First-principles data

| compound | symmetry | functional | ΔEf [eV/atom] |
|---|---|---|---|
| Li3SbTe4 | I-42m | PET-OMAD-S (machine-learned potential) | -0.47 |